Calculations on an interstitial O2 molecule in amorphous InGaZnO4 (cooled at 3 K/ps) (charge -1, as a superoxide ion, with O bonded to Zn at 2.37 Å, and O bonded to In at 2.25 Å, Ga at 2.26 Å) with DFT-r2SCAN (remark: a learned potential made the glass) yield a bond distance R_O–O of 1.330 Å, a highest harmonic frequency from a partial Hessian of the defect atoms only of 1135 cm^-1 and an average Bader charge of those O atoms of -0.41 e.

With r²SCAN+rVV10, we obtain for the etch step (*O)3Si(OH) + H2O(g) → (*O)2Si(OH)2 + *OH (H2O breaking the Si-O back bond) on amorphous SiO2 with 2.1 OSiMe3 and 2.1 OH per nm² (at the Si that starts bonded to O at 1.60, O at 1.61, O at 1.62 and O at 1.65 Å, whose 1.65 Å bond breaks, 1.45 nm² cell) (remark: one patch of a glass that a learned potential made; one site of one small amorphous model; charges from the smooth valence density) a net Bader charge on the Si atom involved in the reaction at the transition state of 3.24 e and a net Bader charge on the H atom involved in the reaction at the transition state of 0.74 e.